DFT results

r2SCAN gives HfNiZn2 [Cmcm] a reflection dip wavelength λ_dip of 460 nm and a reflectivity at the dip of 42 %. r2SCAN predicts that Cu5In [P4/mmm] has a Cu–Cu nearest-neighbor distance of 2.49 Å and a first-neighbor distance r(Cu–In) of 2.76 Å.